- Ga_Si defect near the interface of Si₃N₄ with the polar faces of GaN, a-Si₃N₄/GaN(0001) Ga-face, interface 1, 4.0 Å into the a-Si₃N₄, site bonded to 4 N: HSE06 (remark: one site in one model; a metastable level; the glass itself may hold the carrier; this method missed its lab check) vertical charge transition level above the GaN VBM (charge 0 → -1) 1.64 eV, Franck-Condon relaxation energy in charge state -1 after the vertical transition from 0 0.81 eV, ΔQ (0/-1) 1.8 amu^½ Å
- MoOCl₄ adsorbed on Mo(321) with a precoverage of 10.8 NH nm⁻², slab area 1.11 × 10⁻¹⁴ cm² per cell: optB88-vdW//rev-vdW-DF2 (remark: the same calculation in rev-vdW-DF2 missed its lab check on clean surfaces; the layer rearranges into a higher form than its reference, and a lower one may exist; a pose with a barely broken bond is lower; an adsorbed state may be short-lived) adsorption energy (negative values indicate binding) -3.84 eV
- amorphous Ga-Zn-O with Ga:Zn = 1:5, O atom (bonded to 3 Ga; 2.76 Å from the defect) at interstitial H (charge -1; as H on metal; nearest metals Zn at 1.6 Å, Zn at 1.7 Å, Ga at 3.3 Å, Zn at 3.4 Å and Zn at 3.5 Å): HSE06 on r2SCAN geometries (remark: such values missed their lab check; a learned potential made the glass; usually not the lowest form at this charge; includes a lasting rearrangement of the glass) nuclear quadrupole coupling constant C_Q of ¹⁷O 5.11 MHz
- Ga dangling bond (backed by two As and one O) with Si in place of the Ga near the interface of Al2O3 on Ga-terminated GaAs(001), within GaAs at 0.5 Å from interface 2, formed by Al₂O₃ and the lower GaAs(001) surface ending in a cation plane: HISS (remark: one site in one model; one charge is only metastable; includes a wider rearrangement of the stack; the same calculation in HSE06 missed its lab check) 0/-1 trap level above the GaAs valence band edge 2.65 eV, -1/-2 trap level above the GaAs valence band edge 1.63 eV
- protonolysis reaction HfF₄ + CH₃CH(CH₃)OH → Hf(CH₃CH(CH₃)O)F₃ + HF in the gas phase: ωB97X-D3(BJ) length of the first reactant's hafnium–fluorine bond undergoing reaction 1.90 angstrom, Mayer's bond order for the reacting hafnium-fluorine bond in the first-listed reactant 0.98, Hf partial charge in the first reactant (Hirshfeld scheme) 1.07 e, length of the reacting H–O bond in the second reactant 0.96 angstrom, MBO(H–O) for the reacting bond in the second reactant 0.98
- gaseous Se(NHMe)(NEtMe), name: (ethylmethylamido)(methylamido)selenium: r2SCAN-D4//ωB97X-D3(BJ) (remark: not checked against measurements; the ion is at best metastable) adiabatic IE 6.95 eV, electron affinity (adiabatic, anion in loosely held pieces) 0.03 eV, VDE (fragmented anion, loosely held together) 2.04 eV
- GaAs (gallium monoarsenide), rhodium in an interstitial position, total magnetic moment 1 μB for q = 0 and 0 μB for q = -1: r2SCAN (remark: this method missed its lab check) (0/-1) level relative to the valence band maximum 0.71 eV, (0/-1) level's depth below the conduction band minimum 0.25 eV
- trigonal V₂N (divanadium nitride) in P3̄1m, no. 162, carbon interstitial migration, the diffusing carbon pushes a host nitrogen atom off its site and takes its place along the way: RPBE on rescaled r2SCAN geometries (remark: not checked against measurements; the lowest interstitial has a host atom off its site, which may take a high barrier to reach; in the undisturbed crystal it would dissolve less, bind to vacancies more strongly and perhaps move faster) diffusion barrier along [001] without ZPE correction 2.52 eV, migration energy Em along [001] including r2SCAN ZPE 2.51 eV